First-principles data

Q: What does r2SCAN give for a neutral fluorine interstitial (F_i) in NaInTiF6 (space group P312) (27-atom cell)?
A: The total magnetic moment per cell is 1 μB.

Task: estimate the v2-sregTM result for a substitutional tin impurity at the antimony site (Sn_Sb) in LiCa3SbO6 (space group R-3c) (1 in 4).
Answer: total magnetic moment per cell 1 μB and largest local spin magnetic moment μ_spin 0.072 μB

Task: estimate the r2SCAN result for a substitutional platinum impurity at the nickel site (Pt_Ni) in γ-dinickel orthosilicate (1 in 8).
Answer: total magnetic moment per cell 14 μB and largest local spin magnetic moment μ_spin 1.694 μB

Q: What does r2SCAN give for a substitutional selenium impurity at the iodine site (Se_I) in a sheet of CaTlTeI (1 in 9)?
A: The total magnetic moment per cell is 1 μB and the largest local spin magnetic moment μ_spin is 0.510 μB.

Q: What does SOGGA give for a neutral missing zirconium atom (V_Zr) (site 2 of 2) in Pb3Zr2TiO9 (space group P3m1) (30-atom cell) (remark: doubtful: the moment doesn't fit the electron count, so bands are partly filled on this k-mesh)?
A: The total magnetic moment per cell is 3.419 μB and the largest local spin magnetic moment μ_spin is 0.818 μB.

Q: What does HLE17 give for a substitutional fluorine impurity at the silicon site (F_Si) (site 1 of 3) in orthorhombic barium silicide (space group Pnma) (3.12% F)?
A: The total magnetic moment per cell is 1.003 μB.

Task: estimate the TASK result for a substitutional selenium impurity at the fluorine site (Se_F) in K3H2F (space group Immm) (1 in 5).
Answer: total magnetic moment per cell 1.004 μB and largest local spin magnetic moment μ_spin 0.503 μB

Task: estimate the PBEsol+U result for a neutral iron-on-phosphorus antisite defect (Fe_P) in filled skutterudite ThFe4P12 (34-atom cell).
Answer: total magnetic moment per cell 3 μB and largest local spin magnetic moment μ_spin 2.911 μB

Task: estimate the BEEF-vdW result for a neutral missing indium atom (V_In) (site 1 of 4) in In2GaP2As (space group Pm) (24-atom cell) (remark: doubtful: the moment doesn't fit the electron count, so bands are partly filled on this k-mesh).
Answer: total magnetic moment per cell 0.688 μB and largest local spin magnetic moment μ_spin 0.247 μB

Task: estimate the HSE06 result for Co substituting for Sn in 1T-SnSe2 (space group P-3m1) (1 in 9) (remark: doubtful).
Answer: total magnetic moment per cell 1 μB

Task: estimate the r²SCAN+rVV10 result for C substituting for O (next to 4 Ca) in Ca2Ta2O7 (space group Fd-3m) (1 in 28).
Answer: total magnetic moment per cell 2 μB and largest local spin magnetic moment μ_spin 1.324 μB

Task: estimate the PBEsol result for Ge substituting for N in AlN (space group Fm-3m) (1 in 27) (remark: doubtful).
Answer: total magnetic moment per cell 0.407 μB and largest local spin magnetic moment μ_spin 0.066 μB

Q: What does LDA give for a neutral missing cesium atom (V_Cs) in Cs2NaCrF6 (space group Fm-3m) (40-atom cell)?
A: The total magnetic moment per cell is 11 μB and the largest local spin magnetic moment μ_spin is 2.716 μB.

Q: What does r2SCAN give for a substitutional tellurium impurity at the bromine site (Te_Br) (4-fold site) in CsLi2Br3 (space group P-4m2) (1 in 24)?
A: The total magnetic moment per cell is 1 μB and the largest local spin magnetic moment μ_spin is 0.505 μB.

Q: What does r2SCAN give for a substitutional niobium impurity at the bismuth site (Nb_Bi) in tetragonal scheelite bismuth vanadium tetraoxide (1 in 4)?
A: The total magnetic moment per cell is 2 μB and the largest local spin magnetic moment μ_spin is 0.731 μB.

Task: estimate the DD-RSH-CAM result for Rh substituting for Si (4-fold site) in gamma-Si3N4 (space group Fd-3m) (4.17% Rh).
Answer: total magnetic moment per cell 1 μB and largest local spin magnetic moment μ_spin 0.575 μB